Simulation summary

bare Mo(110) versus amorphous Si3N4 with 4.3 NH2 and 4.3 NH per nm², initial uptake of bis(tert-butylimido)bis(dimethylamido)molybdenum after the inhibitor aniline (100 Pa; a full layer wherever it stays), precursor at 10 Pa; transition-state theory on optB88-vdW//r²SCAN+rVV10 (no better than guessing on published processes) (remark: r2SCAN+rVV10 missed its lab check on sticking probabilities; first steps on ideal surfaces, not a film's selectivity; one patch of a glass that a learned potential made; the slab has a lower form; this approach missed its lab check on selectivity; uptake on Mo(110) is rough); log10 of the uptake rate on Mo(110) over that on Si3N4 (150 °C) -14.1; log10 of the uptake rate on Mo(110) over that on Si3N4 (250 °C) -11.7; log10 of the uptake rate on Mo(110) over that on Si3N4 (350 °C) -10.0